Computed values

GGA-PBEsol run on Ti2MnRh2CuGa2 [P-4m2] finished: compression modulus = 200 GPa
vdW-DF2 run on cubic WS2 [Pa-3, #205] finished: compression modulus = 126 GPa [observed: WS2 (P63/mmc): bulk modulus = 61 GPa]
PET-OMat-S (machine-learned potential) run on ZnAu5P [P4/mmm] finished: compression modulus = 110 GPa
r²SCAN run on monoclinic TaCu [P2_1/m, #11] finished: compression modulus = 187 GPa
r2SCAN+rVV10 run on Sn2CdO2I2 [C2/m] finished: compression modulus = 27 GPa
r²SCAN run on orthorhombic Co3Si [Cmcm, #63] finished: compression modulus = 229 GPa
PET-OMAD-S (machine-learned potential) run on tetragonal AlTi4Mo5 [P4/mmm, #123] finished: compression modulus = 162 GPa
EAM (force field) run on Ag7Ni2 [I4/mmm] finished: compression modulus = 110 GPa
r2SCAN+D3(BJ) run on cubic SiF4 [I-43m, #217] finished: compression modulus = 10 GPa
DFT-LDA run on cubic NaTaO3 [Pm-3m] finished: compression modulus = 220 GPa
r²SCAN run on tetragonal V2CrRu9 [P4/mmm, #123] finished: compression modulus = 305 GPa
PET-OMat-S (machine-learned potential) run on tetragonal NaMg2AlSe4 [I-42m, #121] finished: compression modulus = 39 GPa
PET-OMat-S (machine-learned potential) run on tetragonal Mn2Ir4TlAl [P4/mmm, #123] (remark: not the ground state) finished: compression modulus = 186 GPa
MACE-MPA-0 (machine-learned potential) run on rhombohedral FePtO3 [R-3, #148] (remark: not the ground state) finished: compression modulus = 169 GPa
GGA-PBEsol run on triclinic Ba2Se3 [P-1, #2] finished: compression modulus = 37 GPa
MACE-MPA-0 (machine-learned potential) run on trigonal Ta2CrGe3C6 [P3m1, #156] finished: compression modulus = 160 GPa
MACE-MPA-0 (machine-learned potential) run on rhombohedral KCd2Mg2As3 [R-3m, #166] finished: compression modulus = 33 GPa
MACE-MPA-0 (machine-learned potential) run on orthorhombic W3Mo4 [Fmm2, #42] finished: compression modulus = 336 GPa
GGA-PBEsol run on Rh7Zn [Fm-3m] finished: compression modulus = 271 GPa
GGA-PBEsol run on monoclinic Al2Ga4SbPAs4 [Cm, #8] finished: compression modulus = 68 GPa
r²SCAN run on rhombohedral CrTlF6 [R-3, #148], at the lattice parameters of MoTlF6 (remark: doubtful) finished: compression modulus = 38 GPa
PET-OMAD-S (machine-learned potential) run on rhombohedral TiHgS2 [R-3m, #166] finished: compression modulus = 37 GPa
MACE-MPA-0 (machine-learned potential) run on rhombohedral GdScP2 [R-3m, #166] finished: compression modulus = 87 GPa
GGA-PBEsol run on tetragonal Fe3InCd2 [P4/mmm, #123] finished: compression modulus = 115 GPa
MEAM (force field) run on Mn3Fe4Co [P2/m] finished: compression modulus = 167 GPa
GGA-PBEsol run on tetragonal Co4Ni3 [I4/mmm, #139] finished: compression modulus = 239 GPa
r²SCAN run on Ti5CoSi2 [P-4m2] finished: compression modulus = 150 GPa
GGA-PBEsol run on trigonal IrC6N6H3 [P-31m, #162] finished: compression modulus = 53 GPa
r²SCAN run on tetragonal Fe9Co2Pt [P4/mmm, #123] finished: compression modulus = 194 GPa
GGA-PBEsol run on tetragonal Mg2Pt9Au [P4/mmm, #123] finished: compression modulus = 227 GPa
PET-MAD-S 1.6 (machine-learned potential) run on orthorhombic Fr8ZrTiTe8 [Amm2, #38] finished: compression modulus = 9 GPa
PET-OMat-S (machine-learned potential) run on tetragonal TiAg2Al [P4/mmm, #123] finished: compression modulus = 102 GPa